Simulation summary

formula & system & theory & remark & result \\
\hline
the reaction CH2CH* → CH2* + CH* on N/Ti-terminated TiN(100) & - & harmonic transition-state theory on rev-vdW-DF2 & this method missed its lab check on barriers & log10(k1/s⁻¹), forward step, T = 200 °C -10.7; log10(k1/s⁻¹), forward step, T = 300 °C -6.7; log10(k1/s⁻¹), forward step, T = 400 °C -3.9; lg(k_rev/s⁻¹) at 300 °C, site-normalised, unit coverages 8.3 \\
dissociation of adsorbed CH3NCCH into adsorbed CH2NCCH and H on the Al/Co-terminated CoAl(110) surface & - & harmonic transition-state theory on RPBE//rev-vdW-DF2 & - & log10(k1/s⁻¹), forward step, T = 200 °C 7.5; log10(k1/s⁻¹), forward step, T = 300 °C 8.5; log10(k1/s⁻¹), forward step, T = 400 °C 9.2; lg(k_rev/s⁻¹) at 300 °C, site-normalised, unit coverages 6.8 \\
splitting of surface-bound Ta(CH3O)2(NH3) into surface-bound Ta(CH3O)2 and NH3 on the nitrogen-terminated (10-11) face of the epsilon phase of TaN & - & harmonic transition-state theory on r2SCAN+rVV10//rev-vdW-DF2 & the same calculation in rev-vdW-DF2 missed its lab check on barriers; the barrier may be too low, as DFT didn't follow the whole path & log10(k1/s⁻¹), forward step, T = 200 °C 8.7; log10(k1/s⁻¹), forward step, T = 300 °C 9.5; log10(k1/s⁻¹), forward step, T = 400 °C 10.1; lg(k_rev/s⁻¹) at 300 °C, site-normalised, unit coverages 3.1 \\
surface reaction C2H2(ads) → CHC(ads) + H(ads) on Al/Ni-terminated NiAl(110) initially covered with 3.2 I adatoms per nm² & 0.94 nm² surface supercell & harmonic transition-state theory on rev-vdW-DF2 & this method missed its lab check on clean surfaces' barriers; the barrier may be too high, as the path starts above the reactants' lowest state & log10(k1/s⁻¹), forward step, T = 200 °C -1.4; log10(k1/s⁻¹), forward step, T = 300 °C 1.2; log10(k1/s⁻¹), forward step, T = 400 °C 3.0; lg(k_rev/s⁻¹) at 300 °C, site-normalised, unit coverages 4.6 \\
surface reaction Ru(C2H5)* + H* = Ru* + C2H6* on the (10-11) facet of Ru & - & harmonic transition-state theory on r2SCAN+rVV10//rev-vdW-DF2 & the same calculation in rev-vdW-DF2 missed its lab check on barriers; the saddle is only one stage's, and another may be higher; DFT didn't follow the whole path & base-10 logarithm of the per-site forward rate constant in s⁻¹ at 200 °C and unit coverages 1.4; base-10 logarithm of the per-site forward rate constant in s⁻¹ at 300 °C and unit coverages 3.5; base-10 logarithm of the per-site forward rate constant in s⁻¹ at 400 °C and unit coverages 5.0; lg(k_rev/s⁻¹) at 300 °C, site-normalised, unit coverages 9.8 \\
C6* (ring) → C6* (chain) on NbSi2(10-12) (Si-terminated) & chain-C6: a chain of bare carbon atoms, ring-C6: a ring of bare carbon atoms & harmonic transition-state theory on r2SCAN+rVV10//rev-vdW-DF2 & the same calculation in rev-vdW-DF2 missed its lab check on barriers; the surface itself rearranges & log10(k1/s⁻¹), forward step, T = 200 °C 8.7; log10(k1/s⁻¹), forward step, T = 300 °C 9.6; log10(k1/s⁻¹), forward step, T = 400 °C 10.2; log10 of the reverse rate constant in s⁻¹ at 300 °C 1.2 \\
elementary step Ir(CF3C(O)CC(CF3)O)(CO)2* → Ir(CO)2* + CF3C(O)CC(CF3)O* over the Ir(111) slab & - & harmonic transition-state theory on optB88-vdW//rev-vdW-DF2 & the same calculation in rev-vdW-DF2 missed its lab check on barriers; the barrier may be far too high, as the path may not begin at the reactant's lowest pose & log10(k1/s⁻¹), forward step, T = 200 °C 8.5; log10(k1/s⁻¹), forward step, T = 300 °C 9.4; log10(k1/s⁻¹), forward step, T = 400 °C 10.0; lg(k_rev/s⁻¹) at 300 °C, site-normalised, unit coverages 8.5 \\
reaction MoF6* + H* → MoF5* + HF* on Si-terminated tetragonal MoSi2(112) precovered with 7.3 H per nm² & 1.24 nm² surface supercell & harmonic transition-state theory on optB88-vdW//rev-vdW-DF2 & the same calculation in rev-vdW-DF2 missed its lab check on clean surfaces' barriers; the surface itself rearranges; the layer rearranges into a higher form than its reference, and a lower one may exist; a ligand has nearly left the adsorbed molecule; a lower path, on which other bonds change too, may exist; may be too fast, as any rise to the separated fragments isn't counted & base-10 logarithm of the per-site forward rate constant in s⁻¹ at 200 °C and unit coverages -10.0; base-10 logarithm of the per-site forward rate constant in s⁻¹ at 300 °C and unit coverages -5.8; base-10 logarithm of the per-site forward rate constant in s⁻¹ at 400 °C and unit coverages -2.9 \\
elementary step MoF6* + Si* → MoF5* + SiF* on Mo(110) & - & harmonic transition-state theory on r2SCAN+rVV10//rev-vdW-DF2 & the same calculation in rev-vdW-DF2 missed its lab check on barriers; an adsorbed state has a lower form, perhaps behind a barrier; only an estimate, as no saddle converged; further bonds break past the saddle & base-10 logarithm of the per-site forward rate constant in s⁻¹ at 200 °C and unit coverages 6.6; base-10 logarithm of the per-site forward rate constant in s⁻¹ at 300 °C and unit coverages 7.8; base-10 logarithm of the per-site forward rate constant in s⁻¹ at 400 °C and unit coverages 8.6 \\
Al–ligand bond scission on Al-terminated Al3Ti(110) (Al(N(CH3)2)(C2H5)2* → Al(C2H5)2* + N(CH3)2*) & - & harmonic transition-state theory on r2SCAN+rVV10//rev-vdW-DF2 & the same calculation in rev-vdW-DF2 missed its lab check on barriers & log10(k1/s⁻¹), forward step, T = 200 °C 1.5; log10(k1/s⁻¹), forward step, T = 300 °C 3.6; log10(k1/s⁻¹), forward step, T = 400 °C 5.1; lg(k_rev/s⁻¹) at 300 °C, site-normalised, unit coverages 2.9; reactive sticking coefficient at 300 °C (log10) 0.0 \\
reaction MoH* + H* → Mo* + H2* on Si-terminated Mo5Si3(110) & - & harmonic transition-state theory on rev-vdW-DF2 & this method missed its lab check on barriers; only an estimate, as no saddle converged & base-10 logarithm of the per-site forward rate constant in s⁻¹ at 200 °C and unit coverages 2.9; base-10 logarithm of the per-site forward rate constant in s⁻¹ at 300 °C and unit coverages 4.8; base-10 logarithm of the per-site forward rate constant in s⁻¹ at 400 °C and unit coverages 6.1; lg(k_rev/s⁻¹) at 300 °C, site-normalised, unit coverages 10.7 \\
the reaction CoI2* → CoI* + I* on Co/Si-terminated CoSi(100) & - & harmonic transition-state theory on optB88-vdW//rev-vdW-DF2 & the same calculation in rev-vdW-DF2 missed its lab check on barriers & log10(k1/s⁻¹), forward step, T = 200 °C 5.5; log10(k1/s⁻¹), forward step, T = 300 °C 6.7; log10(k1/s⁻¹), forward step, T = 400 °C 7.6; lg(k_rev/s⁻¹) at 300 °C, site-normalised, unit coverages 11.2 \\
Al(CH3CH(CH2)CH3)_ads + H_ads → Al_ads + CH3CH(CH3)CH3_ads on an IrAl(110) slab with a mixed Al/Ir top layer & - & harmonic transition-state theory on optB88-vdW//rev-vdW-DF2 & the same calculation in rev-vdW-DF2 missed its lab check on barriers & base-10 logarithm of the per-site forward rate constant in s⁻¹ at 200 °C and unit coverages -7.4; base-10 logarithm of the per-site forward rate constant in s⁻¹ at 300 °C and unit coverages -3.9; base-10 logarithm of the per-site forward rate constant in s⁻¹ at 400 °C and unit coverages -1.5; lg(k_rev/s⁻¹) at 300 °C, site-normalised, unit coverages 2.2 \\
OCH(O)NCHO(a) → NCHO(a) + HCOO(a) on the copper (111) surface & - & harmonic transition-state theory on r2SCAN+rVV10//rev-vdW-DF2 & the same calculation in rev-vdW-DF2 missed its lab check on barriers & log10(k1/s⁻¹), forward step, T = 200 °C 8.2; log10(k1/s⁻¹), forward step, T = 300 °C 9.1; log10(k1/s⁻¹), forward step, T = 400 °C 9.8; lg(k_rev/s⁻¹) at 300 °C, site-normalised, unit coverages 3.1 \\
the reaction CH3C(CH)O* + O* → CH3C(C)O* + OH* on Ni(111) & - & harmonic transition-state theory on optB88-vdW//rev-vdW-DF2 & the same calculation in rev-vdW-DF2 missed its lab check on barriers & base-10 logarithm of the per-site forward rate constant in s⁻¹ at 200 °C and unit coverages 0.0; base-10 logarithm of the per-site forward rate constant in s⁻¹ at 300 °C and unit coverages 2.2; base-10 logarithm of the per-site forward rate constant in s⁻¹ at 400 °C and unit coverages 3.8; lg(k_rev/s⁻¹) at 300 °C, site-normalised, unit coverages 3.7 \\
W(CH3)5* dissociation to W(CH3)4* + CH3* on Si-terminated WSi2(112) (tetragonal phase) & - & harmonic transition-state theory on r2SCAN+rVV10//rev-vdW-DF2 & the same calculation in rev-vdW-DF2 missed its lab check on barriers; further bonds break past the saddle & log10(k1/s⁻¹), forward step, T = 200 °C 13.0; log10(k1/s⁻¹), forward step, T = 300 °C 13.1; log10(k1/s⁻¹), forward step, T = 400 °C 13.1; lg(k_rev/s⁻¹) at 300 °C, site-normalised, unit coverages -8.5 \\
cleavage of hydrogen from surface-bound AlHCl2, with AlCl2 and H both staying adsorbed, on Al3Ta(110) terminated by aluminum & - & harmonic transition-state theory on RPBE//rev-vdW-DF2 & - & log10(k1/s⁻¹), forward step, T = 200 °C 7.0; log10(k1/s⁻¹), forward step, T = 300 °C 8.2; log10(k1/s⁻¹), forward step, T = 400 °C 9.1; reactive sticking coefficient at 300 °C (log10) 0.0 \\
surface step SiCl2OC(CH3)(CHC(CH3)(O))* → SiClOC(CH3)(CHC(CH3)(O))* + Cl* on the Ni/Si-terminated NiSi(111) surface & - & harmonic transition-state theory on optB88-vdW//rev-vdW-DF2 & the same calculation in rev-vdW-DF2 missed its lab check on barriers; the surface itself rearranges & log10(k1/s⁻¹), forward step, T = 200 °C 5.7; log10(k1/s⁻¹), forward step, T = 300 °C 6.9; log10(k1/s⁻¹), forward step, T = 400 °C 7.8; lg(k_rev/s⁻¹) at 300 °C, site-normalised, unit coverages 4.8 \\
H2O* + I* -> HI* + OH* step on the Si-terminated Mo3Si(110) slab & - & harmonic transition-state theory on r2SCAN+rVV10//rev-vdW-DF2 & the same calculation in rev-vdW-DF2 missed its lab check on barriers & base-10 logarithm of the per-site forward rate constant in s⁻¹ at 200 °C and unit coverages 4.7; base-10 logarithm of the per-site forward rate constant in s⁻¹ at 300 °C and unit coverages 6.0; base-10 logarithm of the per-site forward rate constant in s⁻¹ at 400 °C and unit coverages 6.9; lg(k_rev/s⁻¹) at 300 °C, site-normalised, unit coverages 11.2 \\
splitting of surface-bound SiIOCH(CH2N(CH3)2)(CH3) into surface-bound SiOCH(CH2N(CH3)2)(CH3) and one I adatom on the NiSi2(111) slab terminated by silicon & - & harmonic transition-state theory on r2SCAN+rVV10//rev-vdW-DF2 & the same calculation in rev-vdW-DF2 missed its lab check on barriers; close to its periodic image, so may depend on the cell's size & log10(k1/s⁻¹), forward step, T = 200 °C 12.2; log10(k1/s⁻¹), forward step, T = 300 °C 12.3; log10(k1/s⁻¹), forward step, T = 400 °C 12.3; lg(k_rev/s⁻¹) at 300 °C, site-normalised, unit coverages 10.3 \\
dissociation of adsorbed CH2CC into adsorbed CHCC and an adsorbed H atom on Ni-terminated δ-Ni2Si(100) (axes b < a < c) & - & harmonic transition-state theory on rev-vdW-DF2 & this method missed its lab check on barriers & log10(k1/s⁻¹), forward step, T = 200 °C 4.6; log10(k1/s⁻¹), forward step, T = 300 °C 6.2; log10(k1/s⁻¹), forward step, T = 400 °C 7.2; lg(k_rev/s⁻¹) at 300 °C, site-normalised, unit coverages 8.3 \\
reaction NH3* + Br* → NH2* + HBr* on Si-terminated ZrSi2(021) (axes c < a < b) & - & harmonic transition-state theory on RPBE//rev-vdW-DF2 & - & base-10 logarithm of the per-site forward rate constant in s⁻¹ at 200 °C and unit coverages -0.9; base-10 logarithm of the per-site forward rate constant in s⁻¹ at 300 °C and unit coverages 1.5; base-10 logarithm of the per-site forward rate constant in s⁻¹ at 400 °C and unit coverages 3.2; lg(k_rev/s⁻¹) at 300 °C, site-normalised, unit coverages 8.7 \\
cyclo[CH(O)CH2CH2CHCHCH]* + O* → cyclo[CH(O)CH2CHCHCHCH]* + OH* on Rh(111) & - & harmonic transition-state theory on optB88-vdW//rev-vdW-DF2 & the same calculation in rev-vdW-DF2 missed its lab check on barriers & base-10 logarithm of the per-site forward rate constant in s⁻¹ at 200 °C and unit coverages 0.4; base-10 logarithm of the per-site forward rate constant in s⁻¹ at 300 °C and unit coverages 2.7; base-10 logarithm of the per-site forward rate constant in s⁻¹ at 400 °C and unit coverages 4.2; lg(k_rev/s⁻¹) at 300 °C, site-normalised, unit coverages 3.8 \\
CH3CH2O(a) → CH3CHO(a) + H(a) on the W(110) facet & - & harmonic transition-state theory on optB88-vdW//rev-vdW-DF2 & the same calculation in rev-vdW-DF2 missed its lab check on barriers & log10(k1/s⁻¹), forward step, T = 200 °C 4.6; log10(k1/s⁻¹), forward step, T = 300 °C 6.1; log10(k1/s⁻¹), forward step, T = 400 °C 7.1; lg(k_rev/s⁻¹) at 300 °C, site-normalised, unit coverages 3.6 \\